First-principles data

PBEsol predicts that Cu2CaSnSe3S in Cm has an electron effective mass of 0.11 m_e.

r²SCAN+D3(BJ) predicts that Zr2SSe2Te in Cm, #8 (-0.5% uniaxial strain along [010]) has a density of states within about 0.2 eV of the Fermi level of 0.059 states/eV per atom, an energy relative to the unstrained cell of 0.232 meV/atom and a uniaxial stress, positive in tension of -0.494 GPa.

r²SCAN+D3(BJ) predicts that Ag2TeI6 in P-31m, #162 has a lowest optical phonon at the zone centre (negative if imaginary) of 18.02 cm⁻¹.

r2SCAN predicts that CsZnInBr2Cl4 in C2, #5 has a volume of 33.4 Å³/atom.